First-principles data

| crystal | symmetry | method | remark | E − E(CsCl-type) [meV atom⁻¹] |
|---|---|---|---|---|
| PdCu intermetallic | Pnma | MEAM (force field) | - | 2.56 |
| NiAl | P213 | optB88-vdW | doubtful: it includes the strain energy of another functional's geometry | 22.36 |
| FeNi intermetallic | R-3m | MEAM (force field) | - | -19.59 |
| VNi intermetallic | R-3m | MEAM (force field) | - | 147.7 |